Simulation summary

## cadmium beryllium selenide (CdBeSe2) [Pna2_1]
r2SCAN+rVV10 results
magnetic moment: 0.00 Bohr magnetons per atom

## barium tungsten oxide (BaW2O6) [C2/m]
HSEsol results
magnetic moment: 0.00 Bohr magnetons per atom

## Zr4AsTe5 [Cm]
r2SCAN+rVV10 results
magnetic moment: 0.00 Bohr magnetons per atom

## strontium magnesium iridium oxide (Sr24MgIr7O48) [P-1]
HSE06 results
remark: the magnetic order is undecided
magnetic moment: 0.09 Bohr magnetons per atom

## MgIn2S4 (magnesium thioindate) [R-3m]
rev-vdW-DF2 results
magnetic moment: 0.00 Bohr magnetons per atom

## CaHg2Bi intermetallic [I4/mmm]
r2SCAN+rVV10 results
magnetic moment: 0.00 Bohr magnetons per atom

## G-phase Ni16Mg6Si7
r2SCAN+rVV10 results
magnetic moment: 0.00 Bohr magnetons per atom

## Sc2TiRh5B2 [P4/mbm]
r2SCAN results
magnetic moment: 0.00 Bohr magnetons per atom

## ordered Mg0.5Cd0.5Te0.75Se0.25 [P-4m2]
r2SCAN results
magnetic moment: 0.00 Bohr magnetons per atom

## iridium sulfide (IrS4) [P2_1/c]
r2SCAN results
magnetic moment: 0.00 Bohr magnetons per atom

## NaDyW2O8 (sodium dysprosium double tungstate) [I-4]
r2SCAN results
remark: 4f moments left out
magnetic moment: 0.00 Bohr magnetons per atom

## YCu4Au8 intermetallic [I4/mmm]
r2SCAN results
magnetic moment: 0.00 Bohr magnetons per atom

## cerium silicide (Ce5Si3) [P6_3/mcm]
r2SCAN+rVV10 results
magnetic moment: 0.96 Bohr magnetons per atom

## AlTe (aluminium monotelluride) [P6_3/mmc]
rev-vdW-DF2 results
magnetic moment: 0.00 Bohr magnetons per atom

## cesium lead bromide (Cs2PbBr6) [Fm-3m]
r2SCAN+rVV10 results
magnetic moment: 0.00 Bohr magnetons per atom

## ZnCu2SiSe3S [Pc]
HSE06 results
magnetic moment: 0.00 Bohr magnetons per atom

## InRhO3 [P21/c]
r2SCAN results
magnetic moment: 0.00 Bohr magnetons per atom

## scandium tantalum boride (ScTaB3) [Cmcm]
r2SCAN results
magnetic moment: 0.00 Bohr magnetons per atom

## HfO2 [Pca21]
r2SCAN results
magnetic moment: 0.00 Bohr magnetons per atom

## lead zirconium tin telluride (Pb7ZrSn8Te16) [C2/m]
r2SCAN+rVV10 results
remark: the magnetic order is undecided
magnetic moment: 0.00 Bohr magnetons per atom

## gallium aluminum oxide (GaAlO3) [R32]
r2SCAN results
magnetic moment: 0.00 Bohr magnetons per atom

## cesium gallium selenide (CsGaSe3) [P2_1/c]
PBEsol results
magnetic moment: 0.00 Bohr magnetons per atom

## ordered Mg0.2Cd0.8Te [I-4m2]
r2SCAN+rVV10 results
magnetic moment: 0.00 Bohr magnetons per atom

## Mg3ZnGa8Sn4N16 [I-4m2]
r2SCANh results
magnetic moment: 0.00 Bohr magnetons per atom